Computed values

formula, space group, case, method, remark, surface energy [J/m^2], expt.
chromium metal, "Pm-3n, #223", "(001) surface plane, 10.7 Å film", MACE-MPA-0 (machine-learned potential), -, 3.1, "Cr (bcc, Im-3m): mean surface energy 2.2 J/m²"
Al2SSe2, "Imm2, #44", "(100) surface plane, 11.4 Å film", SCAN, doubtful: it includes the strain energy of another functional's geometry, 0.5, -
Pt2Al3, P-3m1, "(11-20) surface, 4.2 Å film", vdW-DF-cx, doubtful: it includes the strain energy of another functional's geometry, 1.8, -
Ir5W4Ta, "P4/mmm, #123", "(110) surface plane, 7.8 Å film", HSE06, doubtful: it includes the strain energy of another functional's geometry, 3.8, -
CdMgSe2, "R-3m, #166", "(11-20) surface plane, 7.9 Å film", LDA, doubtful: it includes the strain energy of another functional's geometry, 0.7, -
L21 AlNi2Ta, -, "(110) surface plane, 12.6 Å film", EAM (force field), -, 1.4, -
InIr, "C2/m, #12", "(010) surface plane, 8.9 Å film", PET-MAD-S 1.6 (machine-learned potential), -, 1.3, -
Hg3SnSe4, "I-42m, #121", "(100) surface plane, 15.7 Å film", PET-OMAD-S (machine-learned potential), -, 0.3, -
MnAgBr3, "C2/m, #12", "(110) surface plane, 11.5 Å film", r2SCAN, -, 0.2, -
La3GeS2, "P-3m1, #164", "(11-20) surface plane, 8.5 Å film", SOGGA, doubtful: it includes the strain energy of another functional's geometry, 1.1, -
CaBe2Ge2-type Co2ThP2, -, "(100) surface plane, 4.0 Å film", PET-OMat-S (machine-learned potential), -, 1.3, -
Mn2Fe3Al4, P-3m1, "(10-10) surface, 10.6 Å film", PET-OMat-S (machine-learned potential), -, 2.0, -